Compound  Symmetry  System  Theory  Remark  Result
diamond cubic Si  Fd-3m  Ir on Si's site, net spin 0 μB at charge +1 and 1 μB at charge 0  r²SCAN  other motions may carry the capture; the carrier changes its orbital on the way; such barriers missed their lab check, and real ones can be far lower  Marcus electron-capture barrier, q = +1 0.15 eV
3C-carborundum  -  silicon on the carbon site (Si_C), μ_tot(q = +1) = 1 μB, μ_tot(q = 0) = 0 μB  r²SCAN  from an extrapolated curve; such barriers missed their lab check, and real ones can be far lower  Marcus electron-capture barrier, q = +1 2.28 eV; height of the crossing point above the initial-state minimum in the configuration coordinate diagram, hole capture at q = 0 0.01 eV; activation barrier for capture of a hole at charge 0, Marcus model 0.02 eV